Simulation summary

| crystal | space group | case | theory | remark | result |
|---|---|---|---|---|---|
| Li$_2$TaNbO$_6$ | No. 146 | neutral Ta-on-Li antisite defect (site 2 of 2), 40-atom cell | PBEsol | - | net spin moment of the cell 2 μB; largest spin moment on one atom 0.484 μB |
| Sc$_2$Y$_2$AlN$_5$ | No. 160 | neutral Sc vacancy defect (site 1 of 2), 30-atom cell | PBEsol | doubtful: the moment doesn't fit the electron count, so bands are partly filled on this k-mesh | net spin moment of the cell 1.891 μB; largest spin moment on one atom 0.188 μB |
| InAl$_2$P$_2$As | No. 156 | neutral Al vacancy defect (next to 1 As and 3 P), 24-atom cell | PBEsol | doubtful: the moment doesn't fit the electron count, so bands are partly filled on this k-mesh | net spin moment of the cell 1.184 μB; largest spin moment on one atom 0.143 μB |
| BN | No. 187 | neutral H interstitial defect, 36-atom cell | PBEsol | doubtful: the moment doesn't fit the electron count, so bands are partly filled on this k-mesh | net spin moment of the cell 0.875 μB; largest spin moment on one atom 0.032 μB |
| Mg5ZnO6 | Cmmm | Cu substituting for Mg (site 3 of 3), 1 in 20 | PBEsol | - | net spin moment of the cell 1 μB; largest spin moment on one atom 0.592 μB |
| rock-salt BaO | No. 225 | neutral Ba vacancy defect, 32-atom cell | revPBE | - | net spin moment of the cell 1.982 μB; largest spin moment on one atom 0.242 μB |
| ordered Mg$_{0.5}$Zn$_{0.5}$O | No. 156 | N on the O site (next to 1 Mg and 3 Zn), under +2.4% of biaxial strain in the (0001) plane, 8.33% N | WC | - | net spin moment of the cell 1 μB; largest spin moment on one atom 0.618 μB |
| Pb$_2$ZrTiO$_6$ | No. 25 | Bi on the Pb site, 25% Bi | PBE | - | net spin moment of the cell 0.957 μB; largest spin moment on one atom 0.396 μB |
| Li5NCl2 | R-3m | Si substituting for N, 1 in 4 | r2SCAN | doubtful: the moment doesn't fit the electron count, so bands are partly filled on this k-mesh | net spin moment of the cell 0.778 μB; largest spin moment on one atom 0.178 μB |
| MnCr$_2$S$_4$ | No. 141 | Al on the Mn site, 1 in 4 | PBE | doubtful: the moment doesn't fit the electron count, so bands are partly filled on this k-mesh | net spin moment of the cell 9.62 μB; largest spin moment on one atom 4.039 μB |
| InGa5PSb5 | Pmm2 | Si substituting for Ga (site 1 of 5), 10% Si | PBEsol | doubtful | net spin moment of the cell 0.375 μB; largest spin moment on one atom 0.054 μB |
| ordered In$_{1.5}$Ga$_{0.5}$O$_3$ | No. 146 | Zn on the In site (site 1 of 3), 1 in 12 | LDA | - | net spin moment of the cell 1 μB; largest spin moment on one atom 0.125 μB |
| Ga$_3$P$_2$As | No. 156 | Fe on the Ga site (next to 4 P), 1 in 12 | PBE | doubtful: the moment doesn't fit the electron count, so bands are partly filled on this k-mesh | net spin moment of the cell 2.222 μB; largest spin moment on one atom 1.999 μB |
| NaNbO3 | R3c | Hf substituting for Nb, 1 in 6 | PBE0 | doubtful | net spin moment of the cell 1 μB |
| beta-Sn$_3$N$_4$ | - | C on the N site (site 2 of 2), 1 in 16 | revPBE+D3(BJ) | - | net spin moment of the cell 1 μB; largest spin moment on one atom 0.854 μB |
| K$_4$Ta$_2$Sb$_2$O$_{11}$N | No. 38 | close pair | r2SCAN | - | net spin moment of the cell 2 μB; largest spin moment on one atom 0.706 μB |
| B3 AlP | - | neutral Al-on-P antisite defect, 32-atom cell | r2SCAN | - | net spin moment of the cell 2 μB; largest spin moment on one atom 0.210 μB |
| GaAl$_2$P$_3$ | No. 156 | neutral P-on-Ga antisite defect, 24-atom cell | PBEsol | - | net spin moment of the cell 0.095 μB; largest spin moment on one atom 0.013 μB |
| Cd5S2SeTe2 | Cm | neutral Li interstitial, 30-atom cell | PBEsol | doubtful: the moment doesn't fit the electron count, so bands are partly filled on this k-mesh | net spin moment of the cell 0.526 μB; largest spin moment on one atom 0.026 μB |
| 3R-MoTe$_2$ | No. 160 | Fe on the Mo site, 8.33% Fe | optB88-vdW | - | net spin moment of the cell 2 μB; largest spin moment on one atom 1.533 μB |
| ordered GaSe$_{0.5}$S$_{0.5}$ | No. 156 | I on the Se site (site 1 of 2), 1 in 8 | PBE+D3(BJ) | doubtful: the moment doesn't fit the electron count, so bands are partly filled on this k-mesh | net spin moment of the cell 0.775 μB; largest spin moment on one atom 0.043 μB |
| YNbO$_4$ | No. 4 | neutral Nb vacancy defect, 24-atom cell | PBEsol | doubtful | net spin moment of the cell 3 μB; largest spin moment on one atom 0.383 μB |
| GaAlB$_4$N$_6$ | No. 8 | neutral N vacancy defect (site 4 of 6), 36-atom cell | LDA | doubtful | net spin moment of the cell 0.480 μB; largest spin moment on one atom 0.083 μB |
| alpha-AgAlO$_2$ | - | neutral Ag vacancy defect, 28-atom cell | PBE | - | net spin moment of the cell 1.001 μB; largest spin moment on one atom 0.091 μB |